r2SCANh run on rhombohedral ordered Sc0.5Al0.5N [#166], -0.8% uniaxial strain along [11-20] finished: theoretical bandgap = 1.8 eV
HSE06 hybrid DFT run on TiAgCu4 [F-43m] finished: theoretical bandgap = 0.0 eV